Crystal, Functional, Remark, Result
CrSb (0001)/Ir3Si (110) junction, r²SCAN+rVV10, -, work of separation 4.02 J/m²; shortest distance across 2.35 Å; contact potential -1.81 eV
"F-43m CdSe(110) on Fd-3m Si(110), fit 2", r²SCAN+rVV10, -, work of separation 1.36 J/m²; shortest distance across 2.33 Å; interface dipole -0.638 eV
Al (111)/ZrB12 (110) junction, r²SCAN+rVV10, -, work of separation 2.56 J/m²; shortest distance across 2.20 Å; contact potential -0.0993 eV
tetragonal ZrO2 (001)/ZnAl2S4 (100) junction, r²SCAN+rVV10, -, work of separation 0.651 J/m²; shortest distance across 1.81 Å; interface dipole -0.276 eV
TaNi2 (110)/ZrSe2 (0001) junction, r²SCAN+rVV10, this method failed a lab check: work of separation, work of separation 1.40 J/m²
Pm-3m Ca3BiN(110) on Pn-3m Ag2O(110), r²SCAN+rVV10, -, work of separation 2.65 J/m²; shortest distance across 2.25 Å; interface dipole -2.31 eV
P42/mnm TaO2(110) on P63mc AlN(11-20), r²SCAN+rVV10, this method failed a lab check: work of separation, work of separation 1.48 J/m²
SiB3 (110)/cubic ZrO2 (111) junction, r²SCAN+rVV10, -, work of separation 1.81 J/m²; shortest distance across 1.43 Å; interface dipole 0.404 eV